Compound & Space group & System & Functional & Remark & Result \\
\hline
AlHf2Si2 & Immm & (100)-oriented surface, 5.7-Å-thick slab & DFT (LDA) & doubtful: it includes the strain energy of another functional's geometry & γ_surf 2.1 J/m² \\
PbS2Sn & Pmmn & (010)-oriented surface, 5.8-Å-thick slab & PET-OMAD-S (machine-learned potential) & - & γ_surf 0.1 J/m² \\
C2HfTa3 & P-3m1 & - & r2SCAN+SOC & - & formation energy -0.7 eV per atom \\
Ba3Fe2NbO9 & P-3m1 & - & CHGNet 0.3.0 (machine-learned potential) & - & incompressibility 119 GPa \\
Cd2Cs3Pb2Rb & Pm & In_Pb (site 2 of 2), 1/8 substitution & hybrid DFT (HSE06) & - & lattice constant a 7.405 Å; unit-cell parameter b 7.091 Å; cell parameter along the c axis 7.632 Å; ⟨d⟩ from the doped site to its 2 NNs 2.852 Å; ΔV_atom/V_atom 0.297 % \\
AgInSn2 & P4/mmm & (110) surface, 11.7 Å film & r2SCAN+SOC & - & γ_surf 0.4 J/m² \\
CdSe4Zn3 & Amm2 & Br_Se (next to 2 Cd and 2 Zn), 1/16 substitution & DFT (LDA) & doubtful: it includes the strain energy of another functional's geometry & substitutional energy 0.7 eV \\
CaCuSb & P63/mmc & (11-20)-oriented surface, 8.8-Å-thick slab & PBEsol+D3 & - & calculated E_gap 0.8 eV \\
GeSi3W2 & P21/m & neutral V_W (next to 2 Ge and 8 Si), 24-atom supercell & hybrid DFT (HSE06) & - & density of electronic states g(E) within roughly 0.4 eV on either side of the Fermi level 0.107 states/eV per atom \\
AlAsSiS & P3m1 & sheet, 1 layer & r2SCAN+D3(BJ) & - & formation energy -0.5 eV per atom \\
BiFeLa2O6 & R3 & neutral Bi_La (site 2 of 2), 30-atom supercell & PBEsol+DMFT & - & highest long-lived on-site d-electron moment in the paramagnetic (PM) phase 4.751 Bohr magnetons; largest instantaneous d-shell magnetic moment 4.775 Bohr magnetons \\
Cl6LiRbSn & P312 & - & DFT-PBEsol & - & elastic stiffness c33 17.56 GPa; elastic stiffness c44 6.67 GPa; VRH Poisson's ratio 0.306; longitudinal acoustic velocity (polycrystalline average) 2.899 km s⁻¹; isotropic aggregate V_S 1.534 km s⁻¹; Debye temperature (elastic) 165.1 K \\
CNb2Ti & P63/mmc & (10-10)-oriented surface, 5.3-Å-thick slab & DFT (r2SCAN) & - & work function φ 3.7 eV \\
Co4Pt5Cu & P4/mmm & - & DFT (r2SCAN) & - & total magnetic moment per atom 1.0 Bohr magnetons per atom \\
LuSeO3F & P21/m & (100) surface, 8.5 Å film & DFT-PBEsol & - & IP 7.3 eV \\
Ba2Ga4PdPt3 & C222 & Pb_Ga (site 2 of 3), 1/12 substitution & TM & - & density of electronic states g(E) within roughly 0.4 eV on either side of the Fermi level 0.519 states/eV per atom \\
bcc elemental chromium & - & (311)-oriented surface, 3.8-Å-thick slab & DFT (r2SCAN) & doubtful & total magnetic moment per atom 0.5 Bohr magnetons per atom \\
S2Sb4SeTe3 & P1 & - & rVV10 & - & lattice constant a 4.199 Å; unit-cell parameter b 7.321 Å; cell parameter along the c axis 10.08 Å \\
Al6Ge2Rh & P-62m & (10-10)-oriented surface, 17.5-Å-thick slab & hybrid DFT (HSE06) & - & work function φ 3.8 eV \\
Ba2BiSb3 & C2/m & - & MACE-MPA-0 (machine-learned potential) & doubtful & Debye temperature (elastic) 95.97 K \\
Ga3Mn & P42/mnm & - & MVS & - & density of electronic states g(E) within roughly 0.4 eV on either side of the Fermi level 0.279 states/eV per atom; spin polarization ratio near the Fermi energy 7.31 %; max. atomic spin moment m_s 1.280 Bohr magnetons \\
HfSnS4 & Pmc21 & sheet, 1 layer & rVV10 & - & calculated lowest direct band-gap energy E_dir 0.839 eV \\
V3S4 & C2/m & - & DFT (r2SCAN) & not the ground state & total magnetic moment per atom 0.3 Bohr magnetons per atom \\
S6Se2Sn3Ta & - & neutral V_S (site 3 of 6) in a sheet, 36-atom supercell, referenced to the pure elements & r2SCAN+SOC & doubtful: it includes the strain energy of another functional's geometry & energy of formation 1.9 eV \\